Simulation summary

At the r²SCAN molecular dynamics level, one impact of a neutral 25 eV Ar atom on α-quartz SiO2(0001) with 9.7 geminal silanols per nm², after 6.3 exchanges per nm² of OH for Cl (incident along the normal, on a line that passes 1.52 Å from Cl 0.7 Å above the top and 1.33 Å from O 2.2 Å below the top, slab at 0 K, depths below the host's highest atom, negative above it) (remark: one trajectory, not a mean) shows a rise in potential energy 478.9 fs into the simulation of 4.75 eV, a rise in potential energy 519.4 fs into the simulation of 4.51 eV and a rise in potential energy 559.9 fs into the simulation of 3.91 eV.
At the r²SCAN molecular dynamics level, one impact of a neutral 50 eV Ar atom on p(2×2)-reconstructed clean Si(100) with buckled dimers (incidence at 30° to the normal, projectile path 0.69 Å from Si at the surface top and 1.27 Å from Si 1.4 Å under the surface top, 0 K slab, depths from the highest atom of the host, negative above it) (remark: one trajectory, not a mean) shows a rise in potential energy 24.8 fs into the simulation of 10.51 eV, a rise in potential energy 32.3 fs into the simulation of 8.60 eV, a rise in potential energy 94.3 fs into the simulation of 29.03 eV, a rise in potential energy 229.3 fs into the simulation of 29.66 eV, a rise in potential energy 376.3 fs into the simulation of 26.07 eV and a rise in potential energy 520.3 fs into the simulation of 23.43 eV.
At the r²SCAN molecular dynamics level, the recoil ejection of Si(NH3) from the surface of β-Si3N4(0001) with 6.0 NH2 and 6.0 NH per nm², then modified (added HCl: 0.7 per nm²) (kick along the outward normal to the group Si(NH3) as a whole, which has 3 Si-N bonds to the surface and whose Si lies 2.70 Å below the highest atom, 1.50 nm² cell at 0 K, one trajectory after a recoil of 33.18 eV) shows a rise in potential energy 4.5 fs into the simulation of 2.52 eV, a rise in potential energy 9 fs into the simulation of 6.56 eV, a rise in potential energy 14.26 fs into the simulation of 10.38 eV, a rise in potential energy 19.35 fs into the simulation of 12.61 eV, a rise in potential energy 25.39 fs into the simulation of 13.70 eV and a rise in potential energy 31.32 fs into the simulation of 14.24 eV.
According to r²SCAN molecular dynamics, the recoil ejection of Zn from the surface of bare wurtzite ZnO(10-10) (kick 25° from the outward normal at a random open azimuth to the Zn atom, which has 3 Zn-O bonds to the surface and lies 0.34 Å below the highest atom, 1.34 nm² cell at 0 K, one trajectory after a recoil of 9.671 eV) has a rise in potential energy 141.49 fs into the simulation of 7.80 eV and a rise in potential energy 180.09 fs into the simulation of 7.19 eV.
At the r²SCAN molecular dynamics level, the recoil ejection of SiO from the surface of Si<sub>0.5</sub>Ge<sub>0.5</sub>(100)-(2×1) with one H on each dimer atom, then O added at 6.5 per nm² (single trajectory, E<sub>recoil</sub> = 17.73 eV, SiO with its bridging ligands kicked collectively along the outward normal, 1 Si–Ge + 2 Si–O + 1 O–Si bonds to the surface, Si depth 2.45 Å below the top atom, cell area 1.22 nm², 0 K) shows a rise in potential energy 6.22 fs into the simulation of 2.66 eV, a rise in potential energy 13.17 fs into the simulation of 6.41 eV, a rise in potential energy 21.6 fs into the simulation of 9.15 eV, a rise in potential energy 32.1 fs into the simulation of 10.97 eV, a rise in potential energy 44.1 fs into the simulation of 11.90 eV and a rise in potential energy 61.56 fs into the simulation of 12.03 eV.
At the r²SCAN molecular dynamics level, one impact of a neutral 50 eV Ar atom on clean (110) surface of tungsten (target at 0 K, bombarded at 75° to the normal, line of incidence 1.83 and 1.43 Å from two W atoms in the top surface plane, depth zero at the highest host atom, negative on the vacuum side) (remark: one trajectory, not a mean) shows a rise in potential energy 153.4 fs into the simulation of 0.44 eV and a rise in potential energy 199.2 fs into the simulation of 0.30 eV.
According to r²SCAN molecular dynamics, the recoil ejection of MoCl2 from the surface of monolayer of MoS2, then modified (S replaced by Cl: 2.9 per nm²) (kick along the outward normal to the group MoCl2 as a whole with ligands that it shared with its neighbours, which has 4 Mo-S and 4 Cl-Mo bonds to the surface and whose Mo lies 1.90 Å below the highest atom, 1.40 nm² cell at 0 K, one trajectory after a recoil of 13.12 eV) has a rise in potential energy 14.8 fs into the simulation of 2.48 eV, a rise in potential energy 30.71 fs into the simulation of 4.31 eV, a rise in potential energy 49.44 fs into the simulation of 5.51 eV, a rise in potential energy 72.46 fs into the simulation of 6.16 eV, a rise in potential energy 97.45 fs into the simulation of 6.42 eV and a rise in potential energy 125.57 fs into the simulation of 8.37 eV.
At the r²SCAN molecular dynamics level, one impact of a neutral 50 eV Ar atom on bare TiN(100) (incident at 75° from the normal, on a line that passes 1.24 Å from N at the top and 1.97 Å from Ti 0.2 Å below the top, slab at 0 K, depths below the host's highest atom, negative above it) (remark: one trajectory, not a mean) shows a rise in potential energy 153.2 fs into the simulation of 2.56 eV and a rise in potential energy 194.8 fs into the simulation of 2.67 eV.
According to r²SCAN molecular dynamics, the recoil ejection of N from the surface of bare VN(100) (kick along the outward normal to the N atom, which has 5 N-V bonds to the surface and lies 0.09 Å below the highest atom, 0.67 nm² cell at 0 K, one trajectory after a recoil of 8.088 eV) has a rise in potential energy 5.2 fs into the simulation of 0.90 eV, a rise in potential energy 10.95 fs into the simulation of 2.83 eV, a rise in potential energy 16.74 fs into the simulation of 4.68 eV, a rise in potential energy 26.14 fs into the simulation of 6.28 eV, a rise in potential energy 39.63 fs into the simulation of 7.11 eV and a rise in potential energy 56.33 fs into the simulation of 7.34 eV.
At the r²SCAN molecular dynamics level, one impact of a neutral 25 eV Ar atom on fluorinated (-111) surface of monoclinic HfO<sub>2</sub> with 18.3 fluorine atoms per square nanometer (off-normal angle 55°, line of incidence missing F at 1.2 Å above the top by 1.85 Å and F at 0.9 Å above the top by 0.91 Å, substrate at 0 K, z measured downward from the highest host atom, z < 0 above) (remark: the total energy wasn't well conserved; one trajectory, not a mean) shows a rise in potential energy 36.8 fs into the simulation of 1.75 eV, a rise in potential energy 42.9 fs into the simulation of 2.30 eV, a rise in potential energy 57.5 fs into the simulation of 4.98 eV, a rise in potential energy 66.9 fs into the simulation of 11.24 eV, a rise in potential energy 80.7 fs into the simulation of 8.61 eV and a rise in potential energy 130.1 fs into the simulation of 12.47 eV.
According to r²SCAN molecular dynamics, one impact of a neutral 15 eV Ar atom on GaN(0001) carrying 3 Cl per 4 outermost Ga (normal incidence, impact parameters 1.42 Å to Cl (1.8 Å above the surface) and 0.16 Å to Ga (0.1 Å below), slab at 0 K, depth measured from the topmost host atom, positive inward) (remark: one trajectory, not a mean) has a rise in potential energy 1.3 fs into the simulation of -0.02 eV, a rise in potential energy 8.9 fs into the simulation of 0.06 eV, a rise in potential energy 16.6 fs into the simulation of 0.77 eV, a rise in potential energy 24.7 fs into the simulation of 3.38 eV, a rise in potential energy 30.3 fs into the simulation of 4.94 eV and a rise in potential energy 34.4 fs into the simulation of 4.98 eV.
According to r²SCAN molecular dynamics, the recoil ejection of I from the surface of copper (111) (clean starting surface, added iodine coverage 1.5 nm⁻²) (outermost surface I, 3-fold coordinated to Cu, one run after a 3.231 eV kick straight out along the normal, lateral cell area 0.66 nm², 0 K) has a rise in potential energy 24.49 fs into the simulation of 0.50 eV, a rise in potential energy 53.04 fs into the simulation of 1.28 eV, a rise in potential energy 87.46 fs into the simulation of 1.98 eV, a rise in potential energy 123.33 fs into the simulation of 2.39 eV and a rise in potential energy 177.14 fs into the simulation of 2.62 eV.
According to r²SCAN molecular dynamics, one impact of a neutral 50 eV Ar atom on pristine MgO(100) (incident along the normal, aimed at a point 0.1 Å from the highest Mg atom, on a line that passes 0.10 Å from Mg at the top and 0.09 Å from O 2.1 Å below the top, slab at 0 K, depths below the host's highest atom, negative above it) (remark: one trajectory, not a mean) has a rise in potential energy 0.8 fs into the simulation of -0.03 eV, a rise in potential energy 5 fs into the simulation of -0.05 eV, a rise in potential energy 9.2 fs into the simulation of 0.00 eV, a rise in potential energy 13.4 fs into the simulation of 0.91 eV, a rise in potential energy 17.7 fs into the simulation of 10.84 eV and a rise in potential energy 20.8 fs into the simulation of 21.69 eV.
At the r²SCAN molecular dynamics level, one impact of a neutral 25 eV H atom on single-layer WS<sub>2</sub> (normal incidence, on a line 0.49 Å from S at the top and 1.42 Å from W 1.6 Å below the top, slab at 0 K, depth measured down from the highest host atom, negative above it) (remark: the pseudopotentials make the closest collision's repulsion too low; one trajectory, not a mean) shows a rise in potential energy 6.1 fs into the simulation of 0.97 eV, a rise in potential energy 7.4 fs into the simulation of 23.14 eV, a rise in potential energy 12.5 fs into the simulation of 2.11 eV, a rise in potential energy 19.3 fs into the simulation of 3.68 eV, a rise in potential energy 26.6 fs into the simulation of 6.29 eV and a rise in potential energy 32.6 fs into the simulation of 7.44 eV.
At the r²SCAN molecular dynamics level, one impact of a neutral 15 eV Ar atom on reconstructed variant of F-bearing amorphous Al<sub>2</sub>O<sub>3</sub> (polar angle 0°, aim 0.1 Å from highest Al, trajectory clearing F at 1.3 Å above the top by 0.84 Å and Al at the top by 0.10 Å, T<sub>slab</sub> = 0 K, depth origin at the host's highest atom, positive downward) (remark: one trajectory, not a mean; a learned potential made the glass) shows a rise in potential energy 267.2 fs into the simulation of 6.04 eV.
At the r²SCAN molecular dynamics level, the recoil ejection of OH from the surface of hydroxylated monoclinic-ZrO<sub>2</sub>(001) slab with 7.5 nm⁻² bridging OH (recoil: 7.275 eV to whole OH, direction: outward normal, O-Zr bonds to surface: 2, depth of group's O below highest atom: 0.48 Å, cell: 1.07 nm², temperature: 0 K, one trajectory) shows a rise in potential energy 62.1 fs into the simulation of 5.44 eV.
According to r²SCAN molecular dynamics, the recoil ejection of Mo from the surface of initially bare Mo(110), then modified (added N: 3.6 per nm²) (kick along the outward normal to the Mo atom, which has 10 Mo-Mo and 1 Mo-N bonds to the surface and lies 1.08 Å below the highest atom, 0.84 nm² cell at 0 K, one trajectory after a recoil of 11.49 eV) has a rise in potential energy 10.65 fs into the simulation of 1.08 eV, a rise in potential energy 22.99 fs into the simulation of 2.28 eV, a rise in potential energy 36.33 fs into the simulation of 3.85 eV, a rise in potential energy 48.32 fs into the simulation of 4.68 eV, a rise in potential energy 64.24 fs into the simulation of 5.65 eV and a rise in potential energy 81.08 fs into the simulation of 7.04 eV.
According to r²SCAN molecular dynamics, one impact of a neutral 50 eV Ar atom on self-supported h-BN sheet one atomic layer thick (incident at 75° from the normal, on a line that passes 1.75 Å from N at the top and 1.78 Å from B at the top, slab at 0 K, depths below the host's highest atom, negative above it) (remark: one trajectory, not a mean) has a rise in potential energy 108.9 fs into the simulation of 1.95 eV and a rise in potential energy 149.2 fs into the simulation of 1.98 eV.
At the r²SCAN molecular dynamics level, the recoil ejection of GaBr from the surface of rearranged form of amorphous InGaZnO4 with OH, then modified (OH replaced by Br: 5.2 per nm²) (kick along the outward normal to the group GaBr as a whole with ligands that it shared with its neighbours, which has 4 Ga-O and 1 Br-In bonds to the surface and whose Ga lies 2.33 Å below the highest atom, 1.16 nm² cell at 0 K, one trajectory after a recoil of 16.91 eV) (remark: a learned potential made the glass) shows a rise in potential energy 98.8 fs into the simulation of 7.73 eV, a rise in potential energy 119.8 fs into the simulation of 9.07 eV, a rise in potential energy 143.8 fs into the simulation of 9.68 eV, a rise in potential energy 170.14 fs into the simulation of 10.30 eV, a rise in potential energy 206.33 fs into the simulation of 12.07 eV and a rise in potential energy 258.88 fs into the simulation of 11.77 eV.
According to r²SCAN molecular dynamics, the recoil ejection of AlF from the surface of aluminum (110) (clean starting surface, added fluorine coverage 8.9 nm⁻²) (kick along the outward normal to the group AlF as a whole, which has 4 Al-F and 1 Al-Al bonds to the surface and whose Al lies 1.43 Å below the highest atom, 0.90 nm² cell at 0 K, one trajectory after a recoil of 11.63 eV) has a rise in potential energy 83.23 fs into the simulation of 6.56 eV, a rise in potential energy 106.87 fs into the simulation of 6.95 eV, a rise in potential energy 136.94 fs into the simulation of 6.84 eV, a rise in potential energy 190.98 fs into the simulation of 7.91 eV and a rise in potential energy 262.85 fs into the simulation of 8.12 eV.